Simulation summary

- IrCo3B4 (space group Pm, monoclinic): DFT (r2SCAN) volume 8.3 Å³/atom
- Ac5Si4 (space group P6/mmm, hexagonal): DFT (r2SCAN) (remark: the magnetic order is undecided) maximum on-site magnetic moment 0.06 μB, Js 0.02 T, magnitude of the spin polarization at the Fermi level 20 %, energy of the lowest non-ferromagnetic order relative to the ferromagnetic state 1 meV per magnetic atom